{"formula": "zinc-blende InAs", "sg": "F-43m", "case": "interstitial Zn", "xc": "DD-RSH-CAM", "shortest Zn–As separation, defect charge +2 [angstrom]": 2.60}
{"formula": "MoCl4 adsorbed on NH-precovered Mo(110) with 7.1 NH per nm²", "case": "lateral cell area: 1.12 nm²", "xc": "rev-vdW-DF2", "remark": "this method missed its lab check on clean surfaces; the layer rearranges into a higher form than its reference, and a lower one may exist; it may split as it lands; an adsorbed state may be short-lived; the layer has a lower arrangement that the search missed; the search may have missed a lower arrangement of the layer", "E_ads − E_ads(clean surface), positive if weaker [eV]": 0.84}
{"formula": "borosilicate glass (Si30B8O72 model, Si:B = 15:4)", "case": "reaction B-O + H2O → B-OH + H-O of one molecule with one B-O bond, at one 1.36 Å bond chosen for a low-energy saddle point, where the B under attack has 3 O neighbours and the leaving O has 1 B and 1 Si, its other bond lying at 141° to this one", "xc": "PBE0-D3(BJ) on r2SCAN+rVV10 geometries", "remark": "the same calculation in r2SCAN+rVV10 missed its lab check on reaction energies; the glass is a bond-switching model", "reaction energy relative to the gas-phase molecule and the pristine glass (negative = exothermic) [eV]": -0.49}
{"formula": "amorphous In-Ga-Zn-O (In:Ga:Zn = 3:1:1)", "case": "Zn atom (neighbours O at 1.93, 2.08, 2.12 and 2.12 Å; H at 1.78 Å; nearest metal In at 3.08 Å; 1.78 Å from the defect) at an O vacancy holding two H (charge 0; as two H on metals; the missing O was bonded to 2 In and 2 Zn; nearest metals Zn at 1.9 Å, In at 2.2 Å, Zn at 2.5 Å, In at 2.5 Å and Zn at 3.0 Å)", "xc": "LAK on r2SCAN geometries", "remark": "such values missed their lab check; a learned potential made the glass; the sign means little, as η is near 1", "⁶⁷Zn NQCC (C_Q) [MHz]": 21.6, "asymmetry parameter η of the electric field gradient tensor": 1}
{"formula": "V_O near the interfaces of a Hf0.5Zr0.5O2/SiO2 bilayer on Si(001)", "case": "2.3 Å into the amorphous SiO2 from interface 3, the second interface of SiO2 with Hf0.5Zr0.5O2, at a site bonded to 2 Si", "xc": "HSE", "remark": "one site in one model; includes a wider rearrangement of the stack; not converged with the cell's size; this method missed its lab check", "E(+2/0) − E_V, with E_V of Si [eV]": 0.00, "depth of the (+2/0) transition level below the Si conduction band edge [eV]": 1.13, "defect level (+2/0) above E_V of a-Hf0.5Zr0.5O2 [eV]": 3.29, "energy from the +2/0 transition level up to the amorphous Hf0.5Zr0.5O2 CBM [eV]": 2.02, "defect level (+2/0) above E_V of a-SiO2 [eV]": 3.83, "energy from the +2/0 transition level up to the amorphous SiO2 CBM [eV]": 3.65}
{"formula": "1,2,4-triazole adsorbed on amorphous SiO2 with 4.1 OH per nm²", "case": "molecularly adsorbed at 0.69 per nm²", "xc": "ωB97M-V//r2SCAN+rVV10", "remark": "the same calculation in r2SCAN+rVV10 missed its lab check; distant slab atoms move, so it may depend on the cell's size; one small patch, and a learned potential made the glass; the surface is metastable, as it has a lower form", "E_ad (negative values indicate attraction to the surface) [eV]": -1.25}
{"formula": "the gas-phase reaction Ga(iPr)Cl2 → GaCl2 + iPr", "xc": "a collision-limit estimate on r2SCAN-D4//PBE0-D3(BJ)", "remark": "not checked against measurements", "upper bound on log10(k∞/s⁻¹) at 200 °C": -8.4, "upper bound on log10(k∞/s⁻¹) at 300 °C": -3.5, "upper bound on log10(k∞/s⁻¹) at 400 °C": -0.1}
{"formula": "antipolar orthorhombic (Pbca) HfO2 with Ba on 9.38% of the cation sites and compensating vacancies on 4.69% of the O sites", "case": "stress-free, one quasi-random Hf29Ba3O61 cell", "xc": "r²SCAN", "remark": "not checked against measurements; a more distorted form of the stress-free polar phase is lower", "energy relative to the polar orthorhombic Pca2_1 phase [meV per formula unit]": -39.5}
{"formula": "NH2/NH-terminated amorphous Si3N4 (4.3 NH2/nm², 4.3 NH/nm²)", "case": "reaction N-H* + Hf(NMe2)4 → N-Hf(NMe2)3* + HNMe2 (Hf(NMe2)4 = tetrakis(dimethylamido)hafnium) at a full inhibitor layer of butanoic acid (bound by nPrCOOH + NH2* → C4H7O2* + NH3; 4.3 per nm²), cell footprint 1.16 nm², gas pressure set to 10 Pa", "xc": "transition-state theory on r2SCAN+rVV10", "remark": "not checked against measurements; from a constrained structure, not a true saddle; its edge-sharing tetrahedra may be unusually reactive; one patch of a glass that a learned potential made; the final products' energy is unknown; the slab has a lower form; with estimated vibrations", "lg(r_net / s⁻¹) per site, competing pathways excluded, T = 150 °C": -55.4, "lg(r_net / s⁻¹) per site, competing pathways excluded, T = 250 °C": -46.1, "lg(r_net / s⁻¹) per site, competing pathways excluded, T = 350 °C": -39.8}
{"formula": "MeCN adsorbed on bare Cu(111)", "case": "molecularly adsorbed at 1.14 per nm²", "xc": "r2SCAN+rVV10", "remark": "this method missed its lab check", "E_ad (negative values indicate attraction to the surface) [eV]": -0.62}
{"formula": "α-calcium fluoride", "case": "As substitutional on Ca", "xc": "HSE", "remark": "the host's gap may be too narrow", "(3−/4−) defect level above the top of the valence band [eV]": 7.99, "(3−/4−) defect level below the bottom of the conduction band [eV]": 1.45}
{"formula": "gallium nitride (GaN)", "sg": "P63mc", "case": "Ge substituting for Ga at the I1 intrinsic stacking fault on (0001), defect charge of +1", "xc": "HSE06 on r2SCAN geometries", "remark": "not checked against measurements", "dopant segregation energy at the site closest to the fault plane, taken from the side of the polar fault with the lower dopant energy, negative values meaning segregation is favored [eV]": 0.009, "minimum segregation energy over sites near the planar fault, for the side of the polar fault on which the defect has the lower energy, negative if bound to the fault [eV]": -0.004}